Computed values

high-temperature tetragonal La<sub>2</sub>NiO<sub>4</sub> (shear strain of +5.4% between the [100] and [001] directions) was studied in BEEF-vdW (remark: not the ground state), where its density of states within about 0.2 eV of the Fermi level equals 0.290 states/eV per atom, its spin polarisation near the Fermi level equals -59.45 %, its largest spin moment on one atom equals 1.016 μB and its energy relative to the unstrained cell equals 7.347 meV/atom. Experiment gives unstrained La2NiO4 (phase not stated) an ordered moment of 1.68 μB (for Ni, neutron diffraction).
Fe<sub>2</sub>WCSn [P4/mmm, no. 123] ((001)-plane biaxial strain: -1%) was studied in r2SCAN+rVV10, where its density of states within about 0.2 eV of the Fermi level equals 0.536 states/eV per atom, its spin polarisation near the Fermi level equals -66.69 %, its largest spin moment on one atom equals 2.180 μB, its orbital moment of the most magnetic element equals 0.077 μB, its energy relative to the unstrained cell equals 4.020 meV/atom and its mean in-plane stress, positive in tension equals -4.913 GPa.
Within LAK, SrHg<sub>2</sub>InBi intermetallic [C2/m, no. 12] (remark: doubtful) is found to have a density of states within about 0.2 eV of the Fermi level of 0.177 states/eV per atom.
TaRu<sub>2</sub>Co intermetallic [Pmm2, no. 25] was studied in PBEsol, where its density of states within about 0.2 eV of the Fermi level equals 1.088 states/eV per atom.